Simulation summary

TaSiC2 (R3m) / DFT (PBEsol) / DOS within ~0.2 eV of E$_F$ 0.386 states/eV per atom / average band velocity magnitude at E$_F$ 3.715 10⁵ m/s
NaCl-type MoN / rev-vdW-DF2 / DOS within ~0.2 eV of E$_F$ 0.852 states/eV per atom / average band velocity magnitude at E$_F$ 6.031 10⁵ m/s / energy relative to the P63/mmc phase 383.7 meV atom⁻¹
HfN (P63/mmc), at 5 GPa / DFT-LDA / DOS within ~0.2 eV of E$_F$ 0.250 states/eV per atom
MnCo (Pm-3m) / DFT (PBEsol) / DOS within ~0.2 eV of E$_F$ 0.915 states/eV per atom / average band velocity magnitude at E$_F$ 2.959 10⁵ m/s / spin polarization near E$_F$ 80.46 % / maximum local spin moment 2.733 μB
Ag3Cd (P63/mmc), -1.5% uniaxial strain along [0001] / DFT (PBEsol) / DOS within ~0.2 eV of E$_F$ 0.221 states/eV per atom / E$_{strain}$ 1.832 meV atom⁻¹ / applied uniaxial stress (σ > 0 for tension) -1.901 GPa
MnGaSe$_2$Br (P2/m, monoclinic) / DFT-LDA (remark: not the ground state) / DOS within ~0.2 eV of E$_F$ 0.311 states/eV per atom / spin polarization near E$_F$ 17.57 % / maximum local spin moment 4.199 μB
Ti$_2$TaNbW$_4$ (P2/m, monoclinic), +0.75% uniaxial strain along [100] / DFT (PBEsol) / DOS within ~0.2 eV of E$_F$ 1.139 states/eV per atom / E$_{strain}$ 0.458 meV atom⁻¹ / applied uniaxial stress (σ > 0 for tension) 1.504 GPa
VNbO$_4$ (I$\bar{4}$m2, tetragonal) / DFT (PBEsol) / DOS within ~0.2 eV of E$_F$ 0.575 states/eV per atom / spin polarization near E$_F$ 89.72 % / maximum local spin moment 1.647 μB / energy relative to the Pc phase 42.22 meV atom⁻¹
In$_2$GaSb$_3$ (P3m1, trigonal) / DFT (PBE) (remark: doubtful) / DOS within ~0.2 eV of E$_F$ 0.035 states/eV per atom
Co$_3$NiSi$_4$ (R3, rhombohedral), -3% biaxial strain in the (0001) plane / DFT (PBEsol) / DOS within ~0.2 eV of E$_F$ 0.401 states/eV per atom / mean in-plane stress (negative in compression) -14.38 GPa
PtNi$_5$ (P2/m, monoclinic) / DFT (PBE) / DOS within ~0.2 eV of E$_F$ 1.667 states/eV per atom / spin polarization near E$_F$ -74.60 % / maximum local spin moment 0.716 μB
rocksalt YS / DFT (PBE) / DOS within ~0.2 eV of E$_F$ 0.465 states/eV per atom / average band velocity magnitude at E$_F$ 8.565 10⁵ m/s / unscreened plasma energy averaged over polarisation directions 6.723 eV / mean ρ$_0$ × λ over crystal directions 10.03 10⁻¹⁶ Ω m²
OsRuB$_4$ (Pmm2, orthorhombic), +2% biaxial strain in the (001) plane / rev-vdW-DF2 / DOS within ~0.2 eV of E$_F$ 0.220 states/eV per atom
InBNP (P3m1, trigonal) / r²SCAN+rVV10 / DOS within ~0.2 eV of E$_F$ 0.339 states/eV per atom
CoCuGe2 (Pmn21), +0.5% biaxial strain in the (100) plane / DFT (PBEsol) / DOS within ~0.2 eV of E$_F$ 0.400 states/eV per atom / E$_{strain}$ 0.279 meV atom⁻¹ / mean in-plane stress (negative in compression) 0.675 GPa
Cd$_5$ZnP$_2$BiAs (Amm2, orthorhombic) / PBE+D4 / DOS within ~0.2 eV of E$_F$ 0.094 states/eV per atom
La$_2$RuAlO$_6$ (P4/mmm, tetragonal) / DFT (PBE) / DOS within ~0.2 eV of E$_F$ 0.275 states/eV per atom / spin polarization near E$_F$ 0.79 %
InGaNSb (P3m1, trigonal) / r2SCAN meta-GGA / DOS within ~0.2 eV of E$_F$ 0.177 states/eV per atom
MnFeCo$_2$Ni$_4$ (Pmm2, orthorhombic), +4.5% shear strain between [010] and [001] / optB86b-vdW / DOS within ~0.2 eV of E$_F$ 0.989 states/eV per atom / spin polarization near E$_F$ -9.90 % / maximum local spin moment 2.972 μB
1T-NiTe2 (P-3m1), +1% biaxial strain in the (0001) plane / DFT-LDA / DOS within ~0.2 eV of E$_F$ 0.524 states/eV per atom / average band velocity magnitude at E$_F$ 6.167 10⁵ m/s / E$_{strain}$ 2.072 meV atom⁻¹ / mean in-plane stress (negative in compression) 1.437 GPa
Ti$_2$GaSeS$_2$ (C2, monoclinic), +2.4% uniaxial strain along [010], other dimensions held / DFT (PBEsol) / DOS within ~0.2 eV of E$_F$ 0.676 states/eV per atom / E$_{strain}$ 3.323 meV atom⁻¹ / applied uniaxial stress (σ > 0 for tension) 2.830 GPa
MnS (P6$_3$/mmc, hexagonal), at 10 GPa / DFT (PBEsol) (remark: doubtful) / DOS within ~0.2 eV of E$_F$ 0.408 states/eV per atom
BAlAsSb (Pmm2, orthorhombic) / DFT (PBE) (remark: doubtful) / DOS within ~0.2 eV of E$_F$ 0.063 states/eV per atom
GaNbP$_2$I$_2$ (P2/m, monoclinic) / DFT-LDA / DOS within ~0.2 eV of E$_F$ 0.545 states/eV per atom